We ran HSE06+SOC on holes in bismuth iridium sulfide (BiIrS) [P213, no. 198] and found that its Seebeck coefficient S at room temperature and doping concentration 1e+18 cm⁻³ is 522 μV K⁻¹, its Seebeck coefficient S at room temperature and doping concentration 1e+19 cm⁻³ is 326 μV K⁻¹, its Seebeck coefficient S at room temperature and doping concentration 1e+20 cm⁻³ is 147 μV K⁻¹ and its Seebeck coefficient S at room temperature and doping concentration 1e+21 cm⁻³ is 45 μV K⁻¹.
When holes in CaAg2Te2 [P-3m1] is calculated with r2SCAN+SOC, the Seebeck coefficient S at room temperature and doping concentration 1e+18 cm⁻³ is 364 μV K⁻¹, the Seebeck coefficient S at room temperature and doping concentration 1e+19 cm⁻³ is 190 μV K⁻¹, the Seebeck coefficient S at room temperature and doping concentration 1e+20 cm⁻³ is 112 μV K⁻¹ and the Seebeck coefficient S at room temperature and doping concentration 1e+21 cm⁻³ is 31 μV K⁻¹.
We ran HSE06+SOC on electrons in Sr3GeS4 [Pmn21, no. 31] and found that its Seebeck coefficient S at room temperature and doping concentration 1e+18 cm⁻³ is -497 μV K⁻¹, its Seebeck coefficient S at room temperature and doping concentration 1e+19 cm⁻³ is -299 μV K⁻¹, its Seebeck coefficient S at room temperature and doping concentration 1e+20 cm⁻³ is -109 μV K⁻¹ and its Seebeck coefficient S at room temperature and doping concentration 1e+21 cm⁻³ is -40 μV K⁻¹.
We ran HSE06+SOC on electrons in strontium copper arsenide (SrCu4As2) [R-3m, no. 166] and found that its Seebeck coefficient S at room temperature and doping concentration 1e+18 cm⁻³ is -10 μV K⁻¹, its Seebeck coefficient S at room temperature and doping concentration 1e+19 cm⁻³ is -10 μV K⁻¹, its Seebeck coefficient S at room temperature and doping concentration 1e+20 cm⁻³ is -11 μV K⁻¹ and its Seebeck coefficient S at room temperature and doping concentration 1e+21 cm⁻³ is -12 μV K⁻¹.
When holes in kesterite-type Cu2ZnSnS4 is calculated with HSE06+SOC, the Seebeck coefficient S at room temperature and doping concentration 1e+18 cm⁻³ is 575 μV K⁻¹, the Seebeck coefficient S at room temperature and doping concentration 1e+19 cm⁻³ is 380 μV K⁻¹, the Seebeck coefficient S at room temperature and doping concentration 1e+20 cm⁻³ is 202 μV K⁻¹ and the Seebeck coefficient S at room temperature and doping concentration 1e+21 cm⁻³ is 65 μV K⁻¹.
We ran HSE06+SOC on electrons in barium antimonide (Ba5Sb4) [Cmce, no. 64] and found that its Seebeck coefficient S at room temperature and doping concentration 1e+18 cm⁻³ is -682 μV K⁻¹, its Seebeck coefficient S at room temperature and doping concentration 1e+19 cm⁻³ is -484 μV K⁻¹, its Seebeck coefficient S at room temperature and doping concentration 1e+20 cm⁻³ is -290 μV K⁻¹ and its Seebeck coefficient S at room temperature and doping concentration 1e+21 cm⁻³ is -115 μV K⁻¹.
When holes in Na3Ir(NO2)6 [R-3m, no. 166] is calculated with HSE06+SOC, the Seebeck coefficient S at room temperature and doping concentration 1e+18 cm⁻³ is 707 μV K⁻¹, the Seebeck coefficient S at room temperature and doping concentration 1e+19 cm⁻³ is 509 μV K⁻¹, the Seebeck coefficient S at room temperature and doping concentration 1e+20 cm⁻³ is 318 μV K⁻¹ and the Seebeck coefficient S at room temperature and doping concentration 1e+21 cm⁻³ is 141 μV K⁻¹.
We ran r2SCAN+SOC on holes in zinc titanium oxide (ZnTiO3) [R-3c, no. 167] and found that its Seebeck coefficient S at room temperature and doping concentration 1e+18 cm⁻³ is 672 μV K⁻¹, its Seebeck coefficient S at room temperature and doping concentration 1e+19 cm⁻³ is 475 μV K⁻¹, its Seebeck coefficient S at room temperature and doping concentration 1e+20 cm⁻³ is 282 μV K⁻¹ and its Seebeck coefficient S at room temperature and doping concentration 1e+21 cm⁻³ is 132 μV K⁻¹.
We ran HSE06+SOC on electrons in intermetallic BaAu2 [P6/mmm, no. 191] and found that its Seebeck coefficient S at room temperature and doping concentration 1e+18 cm⁻³ is -6 μV K⁻¹, its Seebeck coefficient S at room temperature and doping concentration 1e+19 cm⁻³ is -6 μV K⁻¹, its Seebeck coefficient S at room temperature and doping concentration 1e+20 cm⁻³ is -6 μV K⁻¹ and its Seebeck coefficient S at room temperature and doping concentration 1e+21 cm⁻³ is -7 μV K⁻¹.
We ran r2SCAN+SOC on holes in Zr3AlC2 MAX phase [P63/mmc, no. 194] (remark: The undoped crystal's own electrons and holes change the coefficient by 10 μV/K or more up to 10²¹ per cm³ at 300 K, up to 10²¹ at 600 K and up to 10²¹ at 900 K, and the second set's often at heavier doping and lower temperature too. Those values hang on the overlap, and on giving electrons and holes the same relaxation time. r2SCAN can close a real gap. HSE06 gives these bands no gap) and found that its Seebeck coefficient S at room temperature and doping concentration 1e+18 cm⁻³ is 7 μV K⁻¹, its Seebeck coefficient S at room temperature and doping concentration 1e+19 cm⁻³ is 7 μV K⁻¹, its Seebeck coefficient S at room temperature and doping concentration 1e+20 cm⁻³ is 7 μV K⁻¹ and its Seebeck coefficient S at room temperature and doping concentration 1e+21 cm⁻³ is 8 μV K⁻¹.
We ran r2SCAN+SOC on electrons in wurtzite-derived Mg2SbN3 [Cmc21] and found that its Seebeck coefficient S at room temperature and doping concentration 1e+18 cm⁻³ is -310 μV K⁻¹, its Seebeck coefficient S at room temperature and doping concentration 1e+19 cm⁻³ is -133 μV K⁻¹ and its Seebeck coefficient S at room temperature and doping concentration 1e+20 cm⁻³ is -36 μV K⁻¹.
We ran r2SCAN+SOC on electrons in tantalum vanadium oxide (TaVO5) [P4/n, no. 85] and found that its Seebeck coefficient S at room temperature and doping concentration 1e+18 cm⁻³ is -574 μV K⁻¹, its Seebeck coefficient S at room temperature and doping concentration 1e+19 cm⁻³ is -377 μV K⁻¹, its Seebeck coefficient S at room temperature and doping concentration 1e+20 cm⁻³ is -192 μV K⁻¹ and its Seebeck coefficient S at room temperature and doping concentration 1e+21 cm⁻³ is -52 μV K⁻¹.